DFT-r2SCAN run on Al3Sc2Ge2(100) surface in No. 12, film 9.6 angstroms in thickness finished: average nearest-neighbour interatomic distance = 2.682 Å, vertical distance between the film's topmost and bottommost nuclei = 8.261 Å, minimum interatomic distance = 2.590 Å
DFT-r2SCAN run on HfAs(001) surface in No. 63, film 17.5 angstroms in thickness finished: average nearest-neighbour interatomic distance = 2.684 Å, vertical distance between the film's topmost and bottommost nuclei = 15.58 Å, minimum interatomic distance = 2.582 Å
DFT-HSE06 run on SrSbO2Cl(100) surface in No. 63, film 8.5 angstroms in thickness finished: average nearest-neighbour interatomic distance = 2.327 Å, vertical distance between the film's topmost and bottommost nuclei = 8.291 Å, minimum interatomic distance = 1.962 Å
DFT-HSE06 run on In2BaTe4(101) surface in No. 125, film 8.1 angstroms in thickness finished: average nearest-neighbour interatomic distance = 2.838 Å, vertical distance between the film's topmost and bottommost nuclei = 7.494 Å, minimum interatomic distance = 2.625 Å
DFT-r2SCAN run on NiRh2Ta(100) surface in No. 139, film 3.9 angstroms in thickness finished: average nearest-neighbour interatomic distance = 2.523 Å, vertical distance between the film's topmost and bottommost nuclei = 2.120 Å, minimum interatomic distance = 2.477 Å
DFT-PBEsol run on VTa2C2, thin (11-20)-oriented layer, ~9 Å thick, indexed on the ordered crystal's axes, outermost Ta replaced by Hf finished: average nearest-neighbour interatomic distance = 2.056 Å, thickness excluding van der Waals radii = 7.853 Å, separation between a replacement atom and the closest atom in the rest of the thin film = 2.110 Å
DFT-r2SCAN run on SnNbHf(100) surface in No. 139, film 8.0 angstroms in thickness finished: average nearest-neighbour interatomic distance = 2.871 Å, vertical distance between the film's topmost and bottommost nuclei = 6.952 Å, minimum interatomic distance = 2.740 Å
DFT-PBEsol run on Pd4Nb5As4, thin (110)-oriented layer, ~7 Å thick, outermost Pd replaced by Pt finished: average nearest-neighbour interatomic distance = 2.466 Å, thickness excluding van der Waals radii = 6.392 Å, separation between a replacement atom and the closest atom in the rest of the thin film = 2.344 Å